Formula  Space group  Theory  Result
tetragonal Co2FePt  No. 119  EAM (force field)  elastic modulus C44 91.37 GPa; Voigt-Reuss-Hill Poisson ratio ν_VRH 0.385; longitudinal sound velocity vl (polycrystalline) 4.389 km/s; aggregate shear-wave velocity VS 1.900 km/s; θD from elastic constants 280.2 K
monoclinic Co3Hf2Si4  No. 14  PBEsol  N(E) within ~0.4 eV of EF 0.483 states/eV per atom; arithmetic mean of the Voigt and Reuss shear moduli 114.5 GPa; Hill-averaged Young's modulus 289.9 GPa; Voigt-Reuss-Hill Poisson ratio ν_VRH 0.266; longitudinal sound velocity vl (polycrystalline) 6.236 km/s; aggregate shear-wave velocity VS 3.522 km/s